Computed values

GaAs (F-43m) with Al on 1.56% of the Ga sites (3.4×10²⁰ cm⁻³), periodic array of neutral dopants, at the undoped r2SCAN lattice, no spin-orbit coupling
functional: LAK on r2SCAN geometries
remark: not checked against measurements
dopant scattering strength for electrons 0.43 eV from the band edge at scattering vector 0.96 Å⁻¹, as rms matrix element times cell volume: 26 eV Å³

protolytic equilibrium [Pt(C$_{3}$H$_{2}$O$_{4}$)(H$_{2}$O)$_{2}$] ⇌ [Pt(C$_{3}$H$_{2}$O$_{4}$)(OH)(H$_{2}$O)]⁻ + H⁺ in aqueous medium, ligand, in any protonation state: malonate
functional: r2SCAN-D4/SMD//B3LYP-D4 with 12 explicit outer waters
remark: the same calculation in ωB97M-V/SMD missed its lab check; the method's mean absolute error on like measurements is 2.6 log units
−log₁₀ K$_{a}$ (T = 25 °C): 5.5

amorphous In-Zn mixed oxide with a molar In-to-Zn ratio of 1:5, O atom (bonded to 1 In and 3 Zn at 1.98 to 2.10 Å), defect-free, melt-quenched sample 5
functional: r2SCAN with semicore states
remark: such values missed their lab check; a learned potential made the glass; the sign means little, as η is near 1
¹⁷O QCC (C_Q): 3.05 MHz

amorphous In-Ga-Zn oxide (In:Ga:Zn = 1:3:6), O atom (bonded to 1 In and 2 Zn at 1.90 to 2.11 Å), defect-free, quenched sample 8
functional: LAK on r2SCAN geometries
remark: such values missed their lab check; a learned potential made the glass
¹⁷O QCC (C_Q): 4.80 MHz